r²SCAN predicts that monoclinic Hf₅MoN₆ (hafnium molybdenum nitride) (No. 12) has a magnetization M of 0.0 μ_B/atom. HSE predicts that monoclinic Cu₂SiO₃ (No. 15) has a calculated minimum direct band gap of 3.31 eV. r2SCAN+rVV10 gives monoclinic intermetallic Pt₄CuAg₃ (No. 10) a mass density of 15.93 g cm⁻³, an E_compound − E_competing phases of 17 meV/atom, a cohesive energy (E_coh) of 4.85 eV/atom and a total DOS at the Fermi energy of 0.37 per eV per atom. r²SCAN predicts that C at an interstitial site in cubic intermetallic Hf₆Pd₁₆Ga₇ (No. 225) has a C binding energy (one added atom) of 1.58 eV, a relaxation volume Ω_rel of an interstitial carbon atom of -0.8 Å³ and a change in the cell's net magnetic moment due to a single carbon interstitial of 0.00 Bohr magnetons. r2SCAN+rVV10 gives tetragonal Sc₃RuCl₄ (scandium ruthenium chloride) (No. 87) a mass density of 3.07 g cm⁻³, an E_compound − E_competing phases of 34 meV/atom, a cohesive energy (E_coh) of 4.92 eV/atom and a total DOS at the Fermi energy of 0.16 per eV per atom. HSEsol gives monoclinic SbAs₃O₉ (No. 14) a calculated bandgap of 4.3 eV. r²SCAN gives M-type yttrium tantalate a magnetization M of 0.0 μ_B/atom. r²SCAN predicts that BaSc2OTe2 (P4/mmm) has a cell volume per atom of 25 Å^3/atom.